gaseous TiC6Cl2H14O2, the monomer of Ti2(OiPr)4Cl4, from the crystal with space group P21/c, 2 formula units per primitive cell by rev-vdW-DF2 → lowest harmonic frequency ω_min 7 cm⁻¹
gaseous Pd(C10H5F7NO)2 (C10H5F7NO has SMILES [O-]C(=Cc1ccccn1)C(F)(F)C(F)(F)C(F)(F)F), from the crystal with space group P21/c, 2 formula units per primitive cell by rev-vdW-DF2 → lowest harmonic frequency ω_min 9 cm⁻¹
gaseous Co(C9H15O2)3 (C9H15O2 has SMILES CCCCC(C(C)=O)=C(C)[O-]), from the crystal with space group P-1, 2 formula units per primitive cell by rev-vdW-DF2 → lowest harmonic frequency ω_min 8 cm⁻¹